Cl substituting for C (6-fold site) in rhombohedral aluminium carbide (No. 166) (1 in every 21 substituted) was studied in rev-vdW-DF2 (remark: doubtful: it includes the strain energy of another functional's geometry), where its energy of substitution equals 3.3 eV.